According to WC, the Pt<sub>4</sub>Pd<sub>4</sub>Zn (110) surface in I4/mmm (film thickness 17.4 Å) (remark: doubtful: it includes the strain energy of another functional's geometry) has a surface energy of 1.94 J/m².

According to r2SCAN+SOC, a substitutional Pt impurity at the Au site (Pt<sub>Au</sub>) in Sc<sub>4</sub>AuGa<sub>3</sub> in P4/mmm (1 of 4 replaced) has a substitution energy of -0.86 eV.

At the r2SCAN level, the ZrMoN (100) surface in P4/nmm (film thickness 11.2 Å) shows a surface energy of 3.09 J/m².

According to LDA, a neutral Al vacancy (V<sub>Al</sub>) (10-fold site) in YAg<sub>6</sub>Al<sub>4</sub> in P-6m2 (33-atom simulation cell, with respect to the elemental phases) (remark: doubtful: it includes the strain energy of another functional's geometry) has a defect formation energy of 1.72 eV.

At the PBEsol level, a (001) film of RhPt2 (about 12 Å thick, with Pd for the outermost Pt) shows a work function of 5.20 eV.

According to PBEsol, ordered In<sub>3</sub>Se<sub>0.75</sub>S<sub>0.25</sub> in R-3m has a bulk modulus of 41 GPa.

At the BLYP level, the Sc<sub>3</sub>Pd<sub>2</sub>Al<sub>3</sub>Si (10-10) surface in P-62m (film thickness 18.4 Å) shows a work function of 3.19 eV.

At the r2SCAN level, the (0001) surface of Cu3Sn in P63/mmc (8.5 Å film) shows a density of states within about 0.2 eV of the Fermi level of 0.270 states/eV per atom.